Simulation summary

crystal; functional; remark; adsorption energy from the free atom (negative if bound) [eV]
isolated Rh adatom on 1 ML pseudomorphic Cu/Rh(111); DFT-PBEsol; "the same calculation in r2SCAN+rVV10 missed its lab check on metal adatoms; the added element's arrangement is assumed"; -4.470
isolated ruthenium adatom on a two-layer pseudomorphic ruthenium film on the (111) surface of copper; r2SCAN+rVV10; "this method missed its lab check on metal adatoms; the adatom is partly embedded, or the surface buckles under it; probably depends on the cell's size; functionals disagree on its spin; the slab's magnetism may be an artefact; the added element's arrangement is assumed"; -7.584
Cl monomer on W(110); r2SCAN+rVV10; not checked against measurements; -4.433
Rh monomer on Mo(110); RPBE; the same calculation in r2SCAN+rVV10 missed its lab check on metal adatoms; -5.458
a single Cu adatom on two layers of pseudomorphic Au on Ru(0001); RPBE; "the same calculation in r2SCAN+rVV10 missed its lab check on metal adatoms; the added element's arrangement is assumed"; -2.348
Rh monomer on monolayer MoS2; HSE06+D3(BJ)//r2SCAN+rVV10; the same calculation in r2SCAN+rVV10 missed its lab check on metal adatoms; -2.719
single Ir atom adsorbed on Ta(110) at a biaxial strain of −1.5%; r2SCAN+rVV10; this method missed its lab check on metal adatoms; -8.454
a single Co adatom on Co(0001) with a quarter monolayer of N; r2SCAN+rVV10; "this method missed its lab check on metal adatoms; the added element's arrangement is assumed"; -4.606
lone Cu adatom on pristine Si(100) (asymmetric dimers, p(2×2) periodicity); DFT-PBEsol; "the same calculation in r2SCAN+rVV10 missed its lab check on metal adatoms; the adatom is metastable, as it's lower once it enters or rearranges the surface"; -3.468